DFT (PBEsol) gives Fe2SnPb [P-6m2] a crystal density of 10.10 g cm⁻³, a mean nearest-neighbour distance of 2.642 Å, a length of lattice vector a of 5.316 Å, a lattice constant c of 8.816 Å and a mean bond length between the Pb site and its 6 nearest neighbours of 2.681 Å.
DFT (PBEsol) predicts that CdHg2Zn3O6 [Cm] has a crystal density of 7.886 g cm⁻³, a mean nearest-neighbour distance of 2.038 Å, a length of lattice vector a of 18.70 Å, a lattice constant b of 3.349 Å, a lattice constant c of 5.416 Å and an interaxial angle β in the conventional cell of 90.42 deg.
DFT (PBEsol) gives vacancy-ordered double perovskite Br6Rb2Sn [Fm-3m, #225] ((110) biaxial strain, ε = -1.5%) a crystal density of 4.336 g cm⁻³, a mean nearest-neighbour distance of 2.855 Å, a minimum first-shell coordination distance d_min of Rb of 3.701 Å, a largest Rb–ligand distance in the first coordination shell of 3.802 Å and an ε⊥ (normal to the (110) plane) of 1.182 %.
DFT (PBEsol) gives Cu7LiO4 [C2/m, #12] a crystal density of 5.697 g cm⁻³, a mean nearest-neighbour distance of 1.824 Å, a length of lattice vector a of 5.972 Å, a lattice constant b of 5.982 Å, a lattice constant c of 8.417 Å and an interaxial angle β in the conventional cell of 91.22 deg.
DFT (PBEsol) predicts that GaAlSb2 [P-4m2] has a crystal density of 4.879 g cm⁻³, a mean nearest-neighbour distance of 2.657 Å, a length of lattice vector a of 4.349 Å, a lattice constant c of 12.25 Å and a mean bond length between the Sb site and its 4 nearest neighbours of 2.659 Å.
DFT (PBE) predicts that Ge2Na [P-3m1, #164] has a crystal density of 3.817 g cm⁻³, a mean nearest-neighbour distance of 2.727 Å, a length of lattice vector a of 4.067 Å, a lattice constant c of 5.109 Å and a mean bond length between the Na site and its 6 nearest neighbours of 3.155 Å.
DFT (PBEsol) gives LiNbO3-type MgTiO3 [R3c] a crystal density of 3.928 g cm⁻³, a mean nearest-neighbour distance of 1.888 Å, a length of lattice vector a of 5.070 Å, a lattice constant c of 13.69 Å and a mean bond length between the Ti site and its 6 nearest neighbours of 1.988 Å. As measured, MgTiO3 (R3c) has a = 5.077, c = 13.716 Å (LiNbO3-type, quenched from 21 GPa and 1600 °C, measured at ambient pressure, powder X-ray diffraction). As measured, MgTiO3 (geikielite, rhombohedral, R-3) has a density of 3.896 g/cm³ (X-ray).
DFT (PBEsol) predicts that Co3S4 [Fd-3m, #227] (+0.75% strain applied along the [001] axis) has a crystal density of 5.280 g cm⁻³, a mean nearest-neighbour distance of 2.131 Å, a minimum first-shell coordination distance d_min of Co of 2.093 Å, a largest Co–ligand distance in the first coordination shell of 2.230 Å and a mean ε_trans of -0.260 %. In experiments on unstrained Co3S4 (linnaeite, spinel type, Fd-3m), the density is 4.8772 g/cm³ (298 K, X-ray diffraction).